r2SCAN run on InGaZnO4 (amorphous), O atom (bonded to 1 In, 2 Ga and 1 Zn; 3.41 Å from the defect) at interstitial H (charge -1; as a hydroxyl; nearest metals Zn at 2.5 Å, Zn at 2.6 Å, In at 2.6 Å, In at 2.8 Å and Ga at 2.9 Å) (remark: not checked against measurements; a learned potential made the glass; metals trap two of the electrons, and in HSE06 such forms are almost never as stable as charge +1; includes a lasting rearrangement of the glass; without the cell's charged background, about 0.2 eV higher per unit of positive charge; with the core hole its sign may differ) finished: initial-state contribution to the O 1s binding energy shift from the average over O atoms in the defect-free film = 0.38 eV, initial-state oxygen 1s core-electron binding energy minus that of the same atom without the defect = -0.04 eV